First-principles data

compound; symmetry; method; bulk modulus B0 [GPa]
orthorhombic V3Mo3B4; Amm2; r2SCAN meta-GGA; 298
monoclinic C14H10F2N2; P21/c; r2SCAN+rVV10; 13
hexagonal LaTa7O19 (lanthanum heptatantalate); P-6c2; r2SCAN meta-GGA; 201
monoclinic Ca4Au5Ga3; Cm; r2SCAN meta-GGA; 70